DFT results

SCAN+rVV10 predicts that a 2D form of Cr2MnO8 has a largest on-site spin moment of 2.614 Bohr magnetons. TASK predicts that TiVO4 (P21/m) has a largest on-site spin moment of 1.099 Bohr magnetons.